Crystal & Case & Theory & Remark & QCC C_Q for Zn-67 [MHz] \\
\hline
a-InGaZnO₄ model prepared by cooling at 3 K/ps & Zn atom (bonded to 5 O; 3.43 Å from the defect) at an O vacancy (charge 0; the missing O was bonded to 2 In and 1 Ga; nearest metals Ga at 1.6 Å, In at 1.8 Å, In at 2.4 Å, Ga at 3.3 Å and Zn at 3.4 Å) & HSE06 on r²SCAN geometries & such values missed their lab check; a learned potential made the glass & -21.6 \\